{"formula": "methylated a-SiO2 (SiOCH model) with 2.8 Si-CH3 and 1.4 OH per nm²", "case": "reaction O-[C3H9Si]* + Mn(iPr-amd)2 → O-Mn(iPr-amd)* + [C3H9Si]iPr-amd (Mn(iPr-amd)2 = bis(N,N'-diisopropylacetamidinato)manganese) at a full inhibitor layer of (dimethylamino)trimethylsilane (bound by SiMe3(NMe2) + H* → SiC3H9* + C2H7N; 0.7 per nm²), supercell area 1.45 nm², p_gas = 10 Pa", "xc": "transition-state theory on optB88-vdW//r2SCAN+rVV10", "remark": "not checked against measurements; one patch of a glass that a learned potential made; the slab may have a lower form; with estimated vibrations", "log10 of the rate constant from the adsorbed state in s⁻¹ at 250 °C": -12.5}
{"formula": "OH-terminated amorphous HfO2 (6.7 OH nm⁻²)", "case": "reaction O-[C2H6ClSi]* + HfCl4 → O-HfCl3* + [C2H6ClSi]Cl at a full inhibitor layer of dichlorodimethylsilane (bound by SiMe2Cl2 + H* → SiC2H6Cl* + HCl; 3.3 per nm²), less one molecule per cell,, supercell area 1.19 nm², p_gas = 10 Pa", "xc": "transition-state theory on optB88-vdW//r2SCAN+rVV10", "remark": "not checked against measurements; an unconfirmed saddle; one patch of a glass that a learned potential made; with estimated vibrations", "log10 of the rate constant from the adsorbed state in s⁻¹ at 250 °C": -3.5}